| Compound | Space group | Case | Theory | Result |
|---|---|---|---|---|
| TaNiCo4 | F-43m | - | PBEsol+SOC | calculated band gap 0.00 eV |
| In3Al5P6Sb2 | R3m | - | r2SCAN | density of electronic states g(E) within roughly 0.4 eV on either side of the Fermi level 0.061 states/eV per atom |
| Pb3HgSTe3 | Pm | - | HSE06 | cell volume per atom 38.1 A^3/atom |
| SrAgPO4 | I-4 | in the CaAgPO4 lattice | PBEsol | calculated band gap 2.27 eV |
| Cs4AuLiAs2 | C2/m | - | PBEsol | incompressibility 17 GPa |
| Sc4TiVPd6 | C2/m | - | optB86b-vdW | total magnetic moment per atom 0.26 μ_B/atom |
| Ga4AlP3As2 | R3m | under biaxial strain of +3% in the (10-10) plane | AM05 | calculated band gap 0.74 eV |
| YbIn2Sb2 | P-3m1 | in the YbCd2Sb2 lattice | r2SCAN | density of electronic states g(E) within roughly 0.2 eV on either side of the Fermi level 0.608 states/eV per atom |